DFT results

1. C8H6Br2Cu2N4 [P21/c]: r²SCAN+rVV10 calculated Eg^dir 0.89 eV
2. orthorhombic Y3AlO6 [Cmc21, #36]: r2SCAN meta-GGA calculated Eg^dir 5.24 eV
3. AgCuF3 [P-1]: r2SCAN meta-GGA calculated Eg^dir 1.41 eV
4. orthorhombic La4NiO8 [Cmmm, #65]: r2SCAN meta-GGA calculated Eg^dir 1.06 eV
5. rhombohedral ordered ZnTe0.25Se0.75 [R3m, #160]: r²SCAN+rVV10 calculated Eg^dir 1.01 eV, calculated energy gap including spin-orbit interaction 0.74 eV
6. hexagonal Sb2Si3O9 [P63/m, #176]: r²SCAN+rVV10 calculated Eg^dir 4.90 eV, calculated energy gap including spin-orbit interaction 4.61 eV
7. RuSi0.109Ge0.891 [P213], random alloy: HSE06 hybrid DFT calculated Eg^dir 0.74 eV, calculated band-gap bowing 0.15 eV
8. downeyite (SeO2): r²SCAN+rVV10 calculated Eg^dir 4.27 eV